compound  space group  case  method  remark  result
GaP  F-43m  As on Ga's site at the Ga core of the Lomer edge dislocation, Burgers vector 1/2⟨110⟩, line along ⟨110⟩, glide plane (001), core structure: 5/7 ring, one defect per 15.4 Å of line  r2SCAN  this method missed its lab check in Si; includes the potential of a charged line, which depends on the cell; the crystal between the cell's cores is strongly sheared  defect–dislocation binding energy at E_F = E_V + 0.34 eV, positive for attraction 2.45 eV; defect–dislocation binding energy at E_F = E_V + 1.14 eV, positive for attraction 1.66 eV
Si  -  substitutional zinc atom neighboring interstitial nickel, charge 0, spin 1, about C3v symmetry, nucleus: Si with 4 Si at 2.35 to 2.37 Å, 4.3 Å from the atom with the most spin, mean of 6 alike  DD-PBE0 on HSE06 geometries  the ground state is unsure  ∫(ρ↑ − ρ↓) dV over the atom's Voronoi cell 0.026 electrons